DFT results

1. ScAlO3 (scandium aluminum oxide) [R3c, no. 161]: rigid-ion Morse (force field) frequency of the lowest Γ-point optical mode (negative values denote imaginary frequencies) 216.1 cm^-1
2. CsCl-type LiHg [Pm-3m], Zr substituting for Li, 1 in 16: DFT-r2SCAN lattice parameter a 3.317 Å, average distance from the dopant site to its 8 nearest neighbors 2.939 Å, change in cell volume per atom 2.108 %
3. NaCl (sodium chloride): HSE06@PBE calculated minimum direct band gap 6.298 eV [measured: band gap = 9.1 eV]
4. TaNbC2 (tantalum niobium carbide) [P4/mmm, no. 123], (110) facet, 4.4 Å film: DFT-PBEsol specific surface energy 1.95 J m-2
5. MgZnHgTe3 [Imm2], (100) surface, 11.2 Å film: HSE03 calculated VBM–CBM gap 1.80 eV
6. Sc-Zr-Cu compound ScZrCu2 [P4/mmm, no. 123], neutral vacant Zr site, 32-atom cell: DFT-r2SCAN average DOS within approximately ±0.4 eV of the Fermi level 0.875 states/eV per atom
7. BaHfO6SnSr [I-4, no. 82]: LAK (remark: doubtful: it includes the strain energy of another functional's geometry) formation energy from the elements -3.14 eV/atom
8. Se3TeW2 [C2/m, no. 12]: PBE+D3(BJ) (remark: doubtful) average electron effective mass 0.47 mₑ
9. W2MoS5Se, sheet: revPBE (remark: doubtful) E_vac − E_CBM 4.04 eV
10. GaPO4 [I-4], (100) surface, 7.4 Å film: DFT-r2SCAN E_vac − E_CBM 5.19 eV
11. GaAl3As4 (gallium aluminum arsenide) [Pm, no. 6]: DFT-PBEsol bulk modulus B0 72 GPa
12. ScHf3Al12 [P4mm], Si substituting for Al (site 7 of 8), 1 in 24: DFT-PBE lattice parameter a 3.997 Å, unit-cell edge length c 17.19 Å, average distance from the dopant site to its 12 nearest neighbors 2.921 Å, change in cell volume per atom -0.655 %
13. TiTa [Cmmm]: DFT-PBEsol lattice parameter a 3.231 Å, unit-cell edge length b 4.596 Å, unit-cell edge length c 4.595 Å, D_calc 11.14 g/cm^3, mean nearest-neighbour (NN) spacing 2.809 Å, smallest interatomic separation 2.809 Å
14. orthorhombic PtSi [Pnma], neutral Si-on-Pt antisite, 32-atom cell, Pt-rich: PET-MAD-S 1.6 (machine-learned potential) ΔEf 4.26 eV
15. WMoTe4 (tungsten molybdenum telluride) [C2/m, no. 12]: HSE06@PBE calculated minimum direct band gap 1.430 eV
16. Ga-Al compound GaAl2 [I4/mmm, no. 139], (001) facet, 5.9 Å film: DFT (LDA) (remark: doubtful: it includes the strain energy of another functional's geometry) specific surface energy 1.21 J m-2